[MACE-MPA-0 (machine-learned potential)] trigonal Mg₂HgZnS₄ (P3m1): second-order elastic constant C44 = 17.71 GPa, VRH Poisson's ratio = 0.340, longitudinal acoustic velocity (polycrystalline average) = 4.590 km/s, polycrystalline shear wave velocity = 2.261 km/s, ΘD (elastic) = 264.3 K
[PET-OMat-S (machine-learned potential)] V3Mo2 (R-3m): second-order elastic constant C44 = 68.85 GPa, VRH Poisson's ratio = 0.395, longitudinal acoustic velocity (polycrystalline average) = 5.796 km/s, polycrystalline shear wave velocity = 2.413 km/s, ΘD (elastic) = 334.7 K
[PET-MAD-S 1.6 (machine-learned potential)] Mg2BeZn2Te5 (I-4m2): second-order elastic constant C44 = 26.07 GPa, VRH Poisson's ratio = 0.289, longitudinal acoustic velocity (polycrystalline average) = 3.893 km/s, polycrystalline shear wave velocity = 2.122 km/s, ΘD (elastic) = 228.8 K
[DFT (PBEsol)] tetragonal W₂VO₆ (P4₂/mnm) (remark: doubtful): second-order elastic constant C44 = 137.7 GPa, VRH Poisson's ratio = 0.301, longitudinal acoustic velocity (polycrystalline average) = 7.067 km/s, polycrystalline shear wave velocity = 3.769 km/s, ΘD (elastic) = 571.1 K